DFT results

r²SCAN on HSE06 geometries predicts that F substituting for O complexed with Nb substituting for Hf (FO–NbHf) in monoclinic HfO2 (charge +1, spin 1/2, on the O site with 3 Hf at a mean 2.08 Å, about C1 symmetry) has an integrated spin density summed over all F sites of 0.04 electrons, an integrated spin density summed over all Hf sites of 0.03 electrons, an integrated spin density summed over all Nb sites of 0.77 electrons and an integrated spin density summed over all O sites of 0.16 electrons.